Computed values

monoclinic Mg₂HgZnTe₃S (space group Cm) | M06-2X | calculated band-gap energy: 4.10 eV
Be3ZnSe4 (space group P-43m) | DFT (PBEsol) | calculated band-gap energy: 2.56 eV
orthorhombic CaMgLa₂ (space group Pmm2) | HSEsol (remark: doubtful: it relaxed to a cell whose proportions differ from the given one's by over 8%) | calculated band-gap energy: 0.00 eV
cubic Cr₆PdPtN₂ (space group Fm3̄m) | r2SCAN meta-GGA | calculated band-gap energy: 0.00 eV